Computed values

Within HSE06, monoclinic Ta2RhAu3 [Pm] is found to have a computed E_gap of 0.00 eV.